First-principles data

Crystal  Space group  Theory  Result
ZrAu4  I4/m  PET-OMAD-S (machine-learned potential)  K_0 152 GPa
orthorhombic Pt₂Co₃Rh  No. 25  r2SCAN  largest atomic spin magnetic moment 2.180 μB